Simulation summary

Within r²SCAN shifted to the HSE06 gap, La2ScAlS6 in P21/c is found to have a refractive index n (λ → ∞) of 2.60, an electronic part of the relative permittivity (εel) of 6.74, a 589 nm refractive index of 2.77, a long-wavelength Δn of 0.033, a double refraction for 589 nm light of 0.048 and an Abbe value of 11.
SrTi4N6 in Cmcm was studied in r²SCAN shifted to the HSE06 gap, where its refractive index n (λ → ∞) equals 3.42, its electronic part of the relative permittivity (εel) equals 11.7, its 589 nm refractive index equals 3.61, its long-wavelength Δn equals 0.259, its double refraction for 589 nm light equals 0.402 and its threshold energy for direct absorption of 1 per micrometer equals 1.42 eV.
Tl2BaTcBr8 in P2/m was studied in r²SCAN+rVV10 shifted to the HSE06 gap, where its refractive index n (λ → ∞) equals 2.19, its electronic part of the relative permittivity (εel) equals 4.80, its 589 nm refractive index equals 2.71, its long-wavelength Δn equals 0.198, its double refraction for 589 nm light equals 0.797 and its threshold energy for direct absorption of 1 per micrometer equals 1.98 eV.
Within r²SCAN+rVV10 shifted to the HSE06 gap, Bi4O4ICl3 in P4mm is found to have a refractive index n (λ → ∞) of 2.44, an electronic part of the relative permittivity (εel) of 5.94, a 589 nm refractive index of 2.56, a long-wavelength Δn of 0.173, a double refraction for 589 nm light of 0.200 and a threshold energy for direct absorption of 1 per micrometer of 3.34 eV.
Within r²SCAN shifted to the HSE06 gap, Cs2TlGdF6 in Fm-3m is found to have a refractive index n (λ → ∞) of 1.57, an electronic part of the relative permittivity (εel) of 2.47, a 589 nm refractive index of 1.59, an Abbe value of 49, a threshold energy for direct absorption of 1 per micrometer of 6.40 eV and a theoretical absorption onset energy minus bandgap of 0.53 eV.
MgF2 (magnesium difluoride) in I41/amd was studied in r²SCAN shifted to the HSE06 gap, where its refractive index n (λ → ∞) equals 1.34, its electronic part of the relative permittivity (εel) equals 1.81, its 589 nm refractive index equals 1.35, its long-wavelength Δn equals 0.009, its double refraction for 589 nm light equals 0.009 and its Abbe value equals 130. In experiments on MgF2 (P42/mnm), the refractive index is 1.39 (at 500 nm, wavelength approximate) and the size of the birefringence is 0.012 (single crystal, green light, optically positive). In experiments on MgF2 (rutile, P42/mnm), the electronic permittivity is 1.9.
Within r²SCAN+rVV10 shifted to the HSE06 gap, LiIn4Cl5 in I4/m is found to have a refractive index n (λ → ∞) of 2.36, an electronic part of the relative permittivity (εel) of 5.55, a 589 nm refractive index of 2.59, a long-wavelength Δn of 0.045, a double refraction for 589 nm light of 0.037 and a threshold energy for direct absorption of 1 per micrometer of 2.46 eV.
Within r²SCAN+U shifted to the HSE06 gap, Mn2O3 (dimanganese trioxide) in P-1 is found to have a refractive index n (λ → ∞) of 2.35, an electronic part of the relative permittivity (εel) of 5.53, a 589 nm refractive index of 2.58, a long-wavelength Δn of 0.106, a double refraction for 589 nm light of 0.150 and a threshold energy for direct absorption of 1 per micrometer of 2.67 eV. Experimentally, Mn2O3 (phase not stated) has a refractive index of 2.35.
Within r²SCAN shifted to the HSE06 gap, ZnWO4 (zinc tungsten oxide) in P2/c is found to have a refractive index n (λ → ∞) of 2.22, an electronic part of the relative permittivity (εel) of 4.92, a 589 nm refractive index of 2.29, a long-wavelength Δn of 0.137, a double refraction for 589 nm light of 0.153 and an Abbe value of 25. Measurements on it find a refractive index of 2.19 (single crystal, at 633 nm).
Gd6PuO12 in R-3 was studied in r²SCAN shifted to the HSE06 gap, where its refractive index n (λ → ∞) equals 2.06, its electronic part of the relative permittivity (εel) equals 4.26, its 589 nm refractive index equals 2.12, its long-wavelength Δn equals 0.049, its double refraction for 589 nm light equals 0.054 and its Abbe value equals 23.
RbAcNb2O7 in P4/mmm was studied in r²SCAN shifted to the HSE06 gap, where its refractive index n (λ → ∞) equals 2.00, its electronic part of the relative permittivity (εel) equals 4.00, its 589 nm refractive index equals 2.05, its long-wavelength Δn equals 0.038, its double refraction for 589 nm light equals 0.032 and its Abbe value equals 31.
Within r²SCAN+U+rVV10 shifted to the HSE06 gap, Rb3TiCl4F2 in I4/mmm is found to have a refractive index n (λ → ∞) of 1.59, an electronic part of the relative permittivity (εel) of 2.51, a 589 nm refractive index of 1.60, a long-wavelength Δn of 0.031, a double refraction for 589 nm light of 0.035 and an Abbe value of 47.
antiferroelectric sodium cyanide in Pmmn was studied in r²SCAN shifted to the HSE06 gap, where its refractive index n (λ → ∞) equals 1.53, its electronic part of the relative permittivity (εel) equals 2.34, its 589 nm refractive index equals 1.55, its long-wavelength Δn equals 0.232, its double refraction for 589 nm light equals 0.243 and its Abbe value equals 48. In the lab, NaCN (Fm-3m) shows a refractive index of 1.452 (at 589 nm, 298 K).
Within r²SCAN shifted to the HSE06 gap with spin–orbit coupling, CsAgH2I4 in I222 is found to have a refractive index n (λ → ∞) of 2.00, an electronic part of the relative permittivity (εel) of 3.98, a 589 nm refractive index of 2.08, a long-wavelength Δn of 0.291, a double refraction for 589 nm light of 0.347 and an Abbe value of 16.
BaTa2O6 (barium metatantalate) in C2/m was studied in r²SCAN shifted to the HSE06 gap, where its refractive index n (λ → ∞) equals 1.91, its electronic part of the relative permittivity (εel) equals 3.65, its 589 nm refractive index equals 1.94, its long-wavelength Δn equals 0.131, its double refraction for 589 nm light equals 0.139 and its Abbe value equals 41.
Within r²SCAN shifted to the HSE06 gap, GaH2P3O10 in P21/c is found to have a refractive index n (λ → ∞) of 1.57, an electronic part of the relative permittivity (εel) of 2.47, a 589 nm refractive index of 1.58, a long-wavelength Δn of 0.017, a double refraction for 589 nm light of 0.018 and an Abbe value of 86.